First-principles data

Calculations on AgAlGeS4 (I-4, No. 82) (ε_[001] = +1%, uniaxial) with PET-OMAD-S+D3(BJ) (machine-learned potential) yield a volume of 20.8 Å³ per atom.